1. Te3SeO8 (001) deposited on aluminum nitride (10-10): r2SCAN+rVV10 with HSE06 band edges valence-band offset (film minus the substrate) 0.13 eV, conduction-band offset (film minus the substrate) -1.60 eV